crystal  case  method  remark  result
NH3(ad) → NH2(ad) + H(ad) on Cp/Ir(111) (Cp precoverage 1.9 × 10¹⁴ cm⁻²)  1.61 nm² surface supercell  harmonic transition-state theory on rev-vdW-DF2  this method missed its lab check on clean surfaces' barriers; the layer has a lower arrangement that the search missed  log10 of the forward rate constant in s⁻¹ at 200 °C 2.3; log10 of the forward rate constant in s⁻¹ at 300 °C 4.1; log10 of the forward rate constant in s⁻¹ at 400 °C 5.3
CH3CH(CH3)OH(ads) → CH3CH(CH2)OH(ads) + H(ads) on Mo(110) at a PF3 precoverage of 3.6 nm⁻²  1.12 nm² surface supercell  harmonic transition-state theory on r2SCAN+rVV10//rev-vdW-DF2  the same calculation in rev-vdW-DF2 missed its lab check on clean surfaces' barriers; may be too fast, as any rise to the separated fragments isn't counted  log10 of the forward rate constant in s⁻¹ at 200 °C 7.9; log10 of the forward rate constant in s⁻¹ at 300 °C 8.6; log10 of the forward rate constant in s⁻¹ at 400 °C 9.2
reaction Rh(cod)(Cp)* → Rh(cyclo[CCHCHCHCH])(cod)* + H* on Rh(211) precovered with 7.9 NH per nm²  1.78 nm² cell, cod: 1,5-cyclooctadiene  harmonic transition-state theory on optB88-vdW//rev-vdW-DF2  the same calculation in rev-vdW-DF2 missed its lab check on clean surfaces' barriers; may be too fast, as any rise to the separated fragments isn't counted  log10 of the forward rate constant in s⁻¹ at 200 °C 3.1; log10 of the forward rate constant in s⁻¹ at 300 °C 4.7; log10 of the forward rate constant in s⁻¹ at 400 °C 5.9; log10 γ (reaction probability per gas-phase collision with the surface, no blocking by the layer, 300 °C) -2.8
the reaction Ru(acac)2(CO)2* + O* → Ru(acac)2(CO)* + CO2* on Ru(10-15) precovered with 5.9 O per nm²  1.69 nm² cell, acac: acetylacetonate  harmonic transition-state theory on optB88-vdW//rev-vdW-DF2  the same calculation in rev-vdW-DF2 missed its lab check on clean surfaces' barriers; the layer rearranges into a higher form than its reference, and a lower one may exist; the search may have missed a lower arrangement of the layer; the barrier may be too low, as DFT didn't follow the whole path; DFT didn't follow the whole path; may be too fast, as any rise to the separated fragments isn't counted  common logarithm of the rate constant of the forward reaction in s⁻¹ per site, at 200 °C and unit coverages -3.8; common logarithm of the rate constant of the forward reaction in s⁻¹ per site, at 300 °C and unit coverages -0.7; common logarithm of the rate constant of the forward reaction in s⁻¹ per site, at 400 °C and unit coverages 1.5
CH3CCH3* → CH3CCH2* + H* on the Al-terminated NiAl(100) surface  -  harmonic transition-state theory on rev-vdW-DF2  this method missed its lab check on barriers  log10 of the forward rate constant in s⁻¹ at 200 °C 4.4; log10 of the forward rate constant in s⁻¹ at 300 °C 5.9; log10 of the forward rate constant in s⁻¹ at 400 °C 7.0; log10 of the reverse rate coefficient in s⁻¹ per surface site at 300 °C, for unit coverages of the reacting species 1.9